Calculated properties

| compound | case | theory | remark | log10 of the reaction probability per collision from the gas (300 °C, if the layer doesn't block it) |
|---|---|---|---|---|
| the reaction MoO2I2* → MoO2I* + I* on Mo(321) precovered with 12.6 NH per nm² | 1.11 nm² cell | harmonic transition-state theory on RPBE//rev-vdW-DF2 | may be too fast, as any rise to the separated fragments isn't counted | 0.0 |
| reaction Si2Cl6* → 2 SiCl3* on Si-terminated CoSi2(111) precovered with 2.7 (EtCp) per nm² | in-plane cell area 1.49 nm² | harmonic transition-state theory on RPBE//rev-vdW-DF2 | only an estimate, as no saddle converged; may be too fast, as any rise to the separated fragments isn't counted | -27.0 |